Within r2SCAN+rVV10, Al5Bi3O12 [No. 230] is found to have a volume of 11 Å³/atom. CaFeMoSb2(PO4)6 [R3] (carriers: both) was studied in HSE06 with spin-orbit coupling where it matters, over all directions (remark: without spin-orbit coupling), where its CBM effective mass equals 28.17 m₀. Within HSE06, Sn3AlNi4TaHf3 [No. 111] is found to have a calculated energy gap of 0.6 eV. Within HSE06, GaAgLi2SiS5 [No. 4] is found to have a calculated direct band gap of 3.53 eV and a volumetric mass density of 3.10 g/cm3. Mn4Co4Rh4SnSb3 [P4/mmm] was studied in r²SCAN, where its volumetric mass density equals 9.72 g/cm3, its decomposition energy ΔEd (compound minus competing phases) equals 37 meV per atom, its energy of cohesion equals 4.38 eV/atom and its electronic DOS g(EF) equals 0.20 per eV per atom. Within an estimate of Ce³⁺'s light (r2SCAN+U ΔSCF and a learned potential's force constants, scaled to measurement), Ca3SiO5 [No. 130] is found to have an estimated Ce³⁺ 5d→4f emission energy of 2.74 eV. Within r²SCAN, a (110)-oriented CuPt2B surface [No. 63] is found to have a surface energy σ of 1.5 J/m2. Within HSE06, Y2C3N6 [No. 12] is found to have a volume of 13 Å³/atom. TiAlInZnN4 [No. 7] was studied in r²SCAN, where its volume equals 12 Å³/atom. Within r²SCAN, Zr2Hf5Ca3N10 [No. 12] is found to have a magnetic moment per atom of 0.0 μB/atom. Within HSE06, Hf3Ag4S8 [No. 212] is found to have a calculated energy gap of 2.1 eV. a (001)-oriented ThLiNH2 surface [No. 123] was studied in r²SCAN, where its ionization potential (IP) equals 4.1 eV.